PBEsol predicts that a neutral In vacancy defect (site 2 of 5) in orthorhombic GaIn5P5Sb (Pmm2, orthorhombic) (24 atoms per supercell, pure elements as reference) has an E_f of 2.07 eV.
r2SCAN+D3(BJ)-ATM gives a neutral Y vacancy in La2YSn (P4/mmm) (32-atom cell, from the pure elements) an E_f of 1.16 eV.
r²SCAN predicts that a neutral Mo vacancy defect in rhombohedral MoMg3O6 (R3, rhombohedral) (70 atoms per supercell, pure elements as reference) has an E_f of 15.91 eV.
PET-MAD-S 1.6+D3(BJ) (machine-learned potential) gives a neutral Ga vacancy defect (site 2 of 2) in rhombohedral Al5Ga2Sb7 (R3m, rhombohedral) (42 atoms per supercell, pure elements as reference) an E_f of 2.69 eV.
r2SCAN+D4 gives a neutral P vacancy defect in hexagonal Ba3As2P (P-62m, hexagonal) (36 atoms per supercell, pure elements as reference) an E_f of 2.28 eV.
HSE06 predicts that a neutral As antisite on the Ga site (site 1 of 2) in tetragonal ordered In0.5Ga0.5As (I-42m, tetragonal) (32 atoms per supercell, pure elements as reference) (remark: doubtful: it includes the strain energy of another functional's geometry) has an E_f of 2.46 eV.
r²SCAN predicts that a neutral Al vacancy defect (site 4 of 6) in monoclinic Al6NP4As (Pm, monoclinic) (48 atoms per supercell, pure elements as reference) has an E_f of 4.86 eV.
r2SCAN+SOC predicts that a neutral C interstitial in orthorhombic Si6C5Ge (C222, orthorhombic) (72 atoms per supercell, pure elements as reference) (remark: doubtful: it includes the strain energy of another functional's geometry) has an E_f of 4.18 eV.
PBEsol gives a neutral Mg vacancy defect (next to 12 Mg) in tetragonal AlMg7 (I4/mmm, tetragonal) (40-atom simulation cell, Al-rich chemical potentials) (remark: doubtful) an E_f of 0.80 eV.
r2SCAN+D3(BJ)-ATM predicts that a neutral Pd vacancy defect (site 2 of 7) in orthorhombic In3Pd13 (Amm2, orthorhombic) (32-atom simulation cell, Pd-rich chemical potentials) has an E_f of 1.41 eV.
r²SCAN predicts that a neutral Ti antisite on the Hf site in trigonal TiHf2S2Se4 (P-3m1, trigonal) (36 atoms per supercell, pure elements as reference) (remark: doubtful: it includes the strain energy of another functional's geometry) has an E_f of 0.65 eV.
rVV10 predicts that neutral O in an interstitial position in trigonal ordered Hf0.75Ti0.25SSe (P-3m1, trigonal) (36 atoms per supercell, pure elements as reference) has an E_f of -1.77 eV.
PBEsol predicts that a neutral Am vacancy in AmO2 (Fm-3m) (24-atom cell, Am-rich) has an E_f of 9.80 eV.
PET-MAD-S 1.6 (machine-learned potential) gives a neutral Pd antisite on the Ti site (site 2 of 3) in tetragonal Pd3Ti5 (P4/mmm, tetragonal) (32-atom simulation cell, Ti-rich chemical potentials) an E_f of 1.20 eV.
HSE06 gives a neutral Ir antisite on the In site in tetragonal In4RhIr3 (I4/mmm, tetragonal) (32 atoms per supercell, pure elements as reference) (remark: doubtful: it includes the strain energy of another functional's geometry) an E_f of 2.09 eV.
PET-MAD-S 1.6 (machine-learned potential) predicts that neutral H in an interstitial position in tetragonal Pt2BaAs2 (I4/mmm, tetragonal) (25 atoms per supercell, pure elements as reference) has an E_f of -0.36 eV.
r²SCAN predicts that a neutral In vacancy defect (site 2 of 4) in rhombohedral Ga3In4P2As5 (R3m, rhombohedral) (42 atoms per supercell, pure elements as reference) (remark: doubtful) has an E_f of 3.40 eV.
HSE06 gives a neutral Rb vacancy defect in tetragonal Be4RbAs3 (P4/mmm, tetragonal) (32 atoms per supercell, pure elements as reference) (remark: doubtful: it includes the strain energy of another functional's geometry) an E_f of 2.09 eV.
PBEsol gives a neutral Ba vacancy in Ba2YbTaO6 (I4/mmm) (30-atom cell, from the pure elements) (remark: doubtful: the cells may be in different spin or electronic states, so their differences needn't come from the stated change) an E_f of 7.64 eV.
PBEsol predicts that a neutral Si vacancy defect in tetragonal HgTl2SiSe4 (I-42m, tetragonal) (32 atoms per supercell, pure elements as reference) has an E_f of 3.35 eV.
MACE-MPA-0 (machine-learned potential) gives a neutral Si vacancy defect in tetragonal RuYSi (P4/nmm, tetragonal) (24 atoms per supercell, pure elements as reference) an E_f of 3.55 eV.
PBEsol gives a neutral Ga vacancy defect (next to 8 Ga, 2 Sr and 2 Zn) in triclinic Ga9Zn3Sr (P-1, triclinic) (26 atoms per supercell, pure elements as reference) an E_f of 0.32 eV.
r2SCAN+D4 gives a neutral Sb antisite on the Ga site (site 3 of 5) in monoclinic ordered Ga0.625Al0.375Sb (Cm, monoclinic) (48 atoms per supercell, pure elements as reference) (remark: doubtful: it includes the strain energy of another functional's geometry) an E_f of 2.03 eV.
HSE06 predicts that a neutral Ag vacancy (site 2 of 2) in LiAg3I4 (I-42m) (32-atom cell, from the pure elements) (remark: doubtful: it includes the strain energy of another functional's geometry) has an E_f of 1.72 eV.